DFT results

oxygen vacancy (V_O) close to the interface of indium-terminated InP(001) with Al$_{2}$O$_{3}$, 3.3 Å into the amorphous Al2O3 from interface 2, the lower cation-terminated (001) face of InP against Al2O3, at a site bonded to 3 Al by DFT-HSE06 (remark: one site in one model; a metastable level; this method missed its lab check) -> +1/0 CTL relative to the InP VBM 0.96 eV, trap depth below the InP conduction band edge, +1/0 transition 0.36 eV, ε(+1/0) − E$_{VBM}$, a-Al$_{2}$O$_{3}$ 2.42 eV, E$_{CBM}$(a-Al$_{2}$O$_{3}$) − ε(+1/0) 3.02 eV